DFT results

Crystal	Space group	Case	Functional	Result
In2AlPAs2	P3m1	Sb substituting for As (site 3 of 4), 1 in 16	TPSSh	calculated max. energy gap near EF 0.911 eV; calculated gap between the highest occupied and lowest unoccupied levels 0.911 eV
AuGaTe3 (010) surface	P-1, triclinic	12.8 Å thick film	HSE06	E_vac − E_VBM 4.85 eV